Simulation summary

PBEsol on r2SCAN+rVV10 geometries run on a free-standing (001) film of 6 cation layers cut from polar orthorhombic (Pca21) HfO2, polar axis c, 1×2 cell, with 2 × (OH⁻ added on the positive face and H⁺ added on the negative face), doped with 1 Y for Hf and 1 interstitial H per 52 Å² cell, dopants in the outermost cation layer at the polarization's positive face (remark: not checked against measurements) finished: solution energy (taking up bixbyite Y2O3 and H2O and giving off monoclinic HfO2) = -1.198 eV per Y
one-shot HSE06 on r2SCAN+rVV10 orbitals and geometries run on a free-standing (100) film of 6 cation layers cut from polar orthorhombic (Pca21) ZrO2, polar axis c, 1×2 cell, bare, doped with 2 Y for Zr and 1 O vacancy per 51 Å² cell, dopants in the outermost cation layer (remark: not checked against measurements; the doped film is only metastable) finished: solution energy (taking up bixbyite Y2O3 and giving off monoclinic ZrO2) = 0.285 eV per Y